Simulation summary

crystal, symmetry, case, functional, remark, formation enthalpy [eV]
WZrS₄, "P-6m2, #187", "point defect V_{W} (q = 0), 24-atom cell, from the pure elements", vdW-DF, doubtful: it includes the strain energy of another functional's geometry, 5.18
HfSiC₂, "R3m, #160", "point defect Hf_{Si} (q = 0), under +2.25% of biaxial strain in the (0001) plane (on the ordered crystal's own axes), 28-atom cell, from the pure elements", revPBE, doubtful: it includes the strain energy of another functional's geometry, -1.01
NbWS₄, "P-6m2, #187", "point defect V_{S} (q = 0) (next to 3 W), 24-atom cell, from the pure elements", PBE+D3(BJ), -, 3.78
Ga₈Se₅S₃, "Cm, #8", "point defect Sᵢ (q = 0), 32-atom cell, from the pure elements", DFT (LDA), doubtful: it includes the strain energy of another functional's geometry, 0.10
Ge₂SiN₄, "Pm, #6", "point defect V_{N} (q = 0) (site 6 of 8), 28-atom cell, from the pure elements", DFT-PBEsol, -, 2.62
MoWO₆, "P4mm, #99", "point defect V_{Mo} (q = 0), 32-atom cell, from the pure elements", DFT-PBEsol, doubtful: it includes the strain energy of another functional's geometry, 15.40
Hf₂Ti₂CN₃, "R-3m, #166", "point defect V_{N} (q = 0) (next to 6 Ti), 32-atom cell, from the pure elements", PET-OMat-S (machine-learned potential), -, 2.91
Ta3GeSi5, C2, "neutral Ta vacancy (10-fold site), 27-atom cell, from the pure elements", PET-OMat-S (machine-learned potential), -, 3.25
CdHgSe₂, "P1, #1", "point defect V_{Se} (q = 0) (site 4 of 6), 24-atom cell, from the pure elements", DFT-PBE, doubtful: it includes the strain energy of another functional's geometry, 1.17
antifluorite Mg₂Ge, "Fm-3m, #225", "point defect Liᵢ (q = 0), 24-atom cell, Mg-rich", PBE+D3(BJ), doubtful: it includes the strain energy of another functional's geometry, -0.10
TaC, "P6₃mc, #186", "point defect V_{Ta} (q = 0) (site 2 of 2), 32-atom cell, Ta-rich", PET-MAD-S 1.6 (machine-learned potential), -, 3.92
SnSiGe₂, "P-4m2, #115", "point defect Ge_{Sn} (q = 0), 32-atom cell, from the pure elements", DFT-r2SCAN, -, -0.14
Ge, "P-3m1, #164", "point defect Oᵢ (q = 0), under +1.5% of biaxial strain in the (0001) plane, 36-atom cell, from the pure elements", DFT-PBEsol, -, -1.51
Hf₂SSe₃, "P3m1, #156", "point defect Se_{S} (q = 0), under -2% of biaxial strain in the (0001) plane, 24-atom cell, from the pure elements", DFT-PBE, doubtful: it includes the strain energy of another functional's geometry, 0.47
GeSi3C3Sn, P3m1, "neutral C vacancy (next to 1 Si), 32-atom cell, from the pure elements", DFT-PBE, doubtful, 0.20
Mg₃Sb₂P₄, "P-43m, #215", "point defect V_{Mg} (q = 0), 36-atom cell, from the pure elements", DFT-r2SCAN, -, 1.99